Simulation summary

Formula & Case & Theory & Remark & Restoring force on the departing fragment at 244.3 fs [eV/Å] & Restoring force on the departing fragment at 283.3 fs [eV/Å] & Restoring force on the departing fragment at 322.3 fs [eV/Å] & Restoring force on the departing fragment at 378.46 fs [eV/Å] \\
\hline
surface of amorphous HfO$_{2}$, initially bare, with 0.8 HCl per nm² added & recoil ejection of HfCl from the surface, simulated at 0 K in a 1.19 nm² cell, one trajectory: HfCl (5 Hf-O bonds to the surface, Hf 2.21 Å below the highest atom) kicked as a whole along the outward normal with 25.37 eV, the departing fragment being the kicked atoms plus any ligands held on them, less any that have broken away & r²SCAN molecular dynamics & may be off, as the trajectory didn't conserve energy well; a learned potential made the glass & 2.20 & 0.62 & 2.99 & 2.29 \\